[Ce(C₄H₂O₄)(H₂O)₈]⁺(aq) (capped square antiprismatic, doublet, ligand bound by 1 carboxyl O; ligand, in any protonation state: maleate) was studied in ωB97M-V/SMD//B3LYP-D4 with no outer waters, where its Wiberg bond order from Ce to the ligand's carboxyl O equals 0.43, its lowest Wiberg bond order from Ce to water equals 0.25 and its highest Wiberg bond order from Ce to water equals 0.31.